DFT results

* [Ni(NH₃)₃(H₂O)₃]³⁺ complex in water, octahedral structure, 2S + 1 = 2: ωB97M-V/SMD//B3LYP-D4 with no outer waters smallest Ni–ammine Wiberg bond order 0.42, maximum Ni-ammine Wiberg bond order 0.47, smallest Ni–O(water) Wiberg bond index (WBI) 0.18, maximum nickel–water bond order (Wiberg) 0.25